- (101)-oriented alpha-cristobalite SiO2 with 4.9 Q3 Si-OH surface sites per nm², band of the rock of CH3 bonded to N (the 3rd highest in wavenumber of 3 such; 2 modes per cell) at the reacting site after the step O-H* + Mo(NtBu)2(NMe2)2 → O-Mo(NtBu)2(NMe2)* + HNMe2, 1.6 nm² cell: r2SCAN+rVV10 (remark: such values missed their lab check in r2SCAN+rVV10; the product may have lower forms) harmonic wave number of the lowest-energy mode in the band 1061 cm-1, upper end of the band's harmonic frequency range 1093 cm-1, harmonic frequency ω seen with the IR field perpendicular to the surface plane 1062 cm-1, ν̃_harm for in-plane polarised light 1077 cm-1